DFT (r2SCAN) run on orthorhombic InBAsSb (space group Pmm2), P = 3 GPa finished: unit-cell edge length a = 3.448 Å, lattice parameter b = 4.103 Å, c-axis length = 6.178 Å, mass density = 6.125 g/cm3, average nearest-neighbor distance ⟨dNN⟩ = 2.273 Å, shortest In–X distance (X in the first shell) = 2.600 Å
DFT (r2SCAN) run on rhombohedral Ti2Si3C5 (space group R3m), (0001) plane strained biaxially by -2.4% finished: unit-cell edge length a = 3.094 Å, c-axis length = 39.84 Å, mass density = 3.620 g/cm3, average nearest-neighbor distance ⟨dNN⟩ = 1.904 Å, shortest C–X distance (X in the first shell) = 1.863 Å, longest C–X distance (X = first-shell neighbor) = 2.093 Å
DFT-PBEsol run on orthorhombic Sn2CSe6 (space group C222), P = 6 GPa finished: unit-cell edge length a = 5.588 Å, lattice parameter b = 12.65 Å, c-axis length = 7.089 Å, mass density = 4.792 g/cm3, average nearest-neighbor distance ⟨dNN⟩ = 2.198 Å, shortest Se–X distance (X in the first shell) = 1.940 Å
DFT-PBEsol run on WMoS6 (space group P4/mmm), at 4 GPa finished: unit-cell edge length a = 4.576 Å, c-axis length = 9.161 Å, mass density = 4.087 g/cm3, average nearest-neighbor distance ⟨dNN⟩ = 2.288 Å
DFT-PBEsol run on orthorhombic WRuIrCo (space group Pmmm), uniaxially strained by -1.5% along [100] finished: unit-cell edge length a = 3.655 Å, lattice parameter b = 3.756 Å, c-axis length = 3.835 Å, mass density = 16.91 g/cm3, average nearest-neighbor distance ⟨dNN⟩ = 2.620 Å, shortest Ir–X distance (X in the first shell) = 2.620 Å
DFT (r2SCAN) run on monoclinic Mo2SiGe3 (space group Pm) finished: unit-cell edge length a = 6.278 Å, lattice parameter b = 3.428 Å, c-axis length = 8.534 Å, mass density = 7.918 g/cm3, average nearest-neighbor distance ⟨dNN⟩ = 2.566 Å, cell angle beta (conventional cell) = 90.12 degrees
DFT-PBEsol run on cubic NdFeO3 (neodymium orthoferrite) (space group Pm-3m), P = 15 GPa (remark: not the ground state) finished: unit-cell edge length a = 3.686 Å, mass density = 8.228 g/cm3, average nearest-neighbor distance ⟨dNN⟩ = 1.995 Å, shortest Nd–X distance (X in the first shell) = 2.606 Å, longest Nd–X distance (X = first-shell neighbor) = 2.606 Å, change in cell volume = -6.364 % [expt.: NdFeO3 (Pnma) at ambient pressure: density = 6.96 g/cm³ (single crystal, X-ray density, X-ray diffraction)]
DFT-PBE run on cubic NiSi2 (nickel disilicide) (space group Fm-3m), P = 4 GPa finished: unit-cell edge length a = 5.397 Å, mass density = 4.853 g/cm3, average nearest-neighbor distance ⟨dNN⟩ = 2.337 Å, shortest Ni–X distance (X in the first shell) = 2.337 Å, longest Ni–X distance (X = first-shell neighbor) = 2.337 Å, change in cell volume = -2.512 % [expt.: NiSi2 (cubic, Fm-3m) at ambient pressure: a = 5.416 Å, density = 4.83 g/cm³ (298 K)]
DFT (r2SCAN) run on tetragonal CrNbO4 (chromium niobate) (space group I-4m2) finished: unit-cell edge length a = 3.899 Å, c-axis length = 9.465 Å, mass density = 4.821 g/cm3, average nearest-neighbor distance ⟨dNN⟩ = 1.979 Å, shortest Cr–X distance (X in the first shell) = 1.989 Å, longest Cr–X distance (X = first-shell neighbor) = 2.002 Å
DFT-PBEsol run on beta-tin silicon (space group I4_1/amd), uniaxially strained by -1.2% along [110] finished: unit-cell edge length a = 4.740 Å, c-axis length = 2.656 Å, mass density = 3.126 g/cm3, average nearest-neighbor distance ⟨dNN⟩ = 2.461 Å, shortest Si–X distance (X in the first shell) = 2.461 Å, longest Si–X distance (X = first-shell neighbor) = 2.656 Å [expt.: unstrained Si (diamond, Fd-3m): density = 2.329 g/cm³ (300 K)]
PBE+D3(BJ) run on TaMo3S5Te3 (space group Pm), -1.2% biaxial strain in the (001) plane finished: unit-cell edge length a = 5.665 Å, lattice parameter b = 3.176 Å, c-axis length = 13.11 Å, mass density = 7.124 g/cm3, average nearest-neighbor distance ⟨dNN⟩ = 2.488 Å, shortest Ta–X distance (X in the first shell) = 2.393 Å
DFT-PBEsol run on trigonal CoPd3Cu2Sn6 (space group P-3m1), uniaxially strained by -2% along [0001] finished: unit-cell edge length a = 4.077 Å, c-axis length = 15.45 Å, mass density = 9.088 g/cm3, average nearest-neighbor distance ⟨dNN⟩ = 2.593 Å, shortest Co–X distance (X in the first shell) = 2.423 Å, longest Co–X distance (X = first-shell neighbor) = 2.601 Å
DFT-PBEsol run on orthorhombic CuInCl4 (space group Cmmm), P = 6 GPa (remark: doubtful) finished: unit-cell edge length a = 7.939 Å
DFT-PBEsol run on orthorhombic Pb4HfZrSn2O12 (space group Amm2), (100) plane strained biaxially by +1% finished: unit-cell edge length a = 8.113 Å, lattice parameter b = 8.286 Å, c-axis length = 8.440 Å, mass density = 8.943 g/cm3, average nearest-neighbor distance ⟨dNN⟩ = 2.128 Å, shortest O–X distance (X in the first shell) = 1.980 Å
DFT-PBE run on hexagonal Be2YN2Cl (space group P-6m2), (0001) plane strained biaxially by -0.8% finished: unit-cell edge length a = 3.099 Å, c-axis length = 8.438 Å, mass density = 4.032 g/cm3, average nearest-neighbor distance ⟨dNN⟩ = 2.002 Å, shortest Y–X distance (X in the first shell) = 2.365 Å, longest Y–X distance (X = first-shell neighbor) = 2.365 Å
DFT-PBEsol run on rhombohedral MgInAlO4 (space group R3m), P = 3 GPa finished: unit-cell edge length a = 3.266 Å, c-axis length = 25.02 Å, mass density = 4.958 g/cm3, average nearest-neighbor distance ⟨dNN⟩ = 1.933 Å, shortest Mg–X distance (X in the first shell) = 1.949 Å, longest Mg–X distance (X = first-shell neighbor) = 1.972 Å